Within r2SCAN, V(Sr)⁰ in BaSrPdAg in F-43m (32-atom cell) is found to have a density of states within about 0.4 eV of the Fermi level of 0.457 states/eV per atom. A neutral Ni vacancy in Hf3Ni4Si4 in Immm (33-atom cell) was studied in LDA, where its density of states within about 0.4 eV of the Fermi level equals 0.408 states/eV per atom. A vanadium-for-titanium substitution (site 1 of 3) in ZrTi₅C₆ in P-3m1 (5% V) was studied in r2SCAN, where its density of states within about 0.4 eV of the Fermi level equals 0.162 states/eV per atom. Bi(In) in L12 Ag₃In (1 in 8) was studied in PBEsol (remark: doubtful), where its density of states within about 0.4 eV of the Fermi level equals 0.324 states/eV per atom.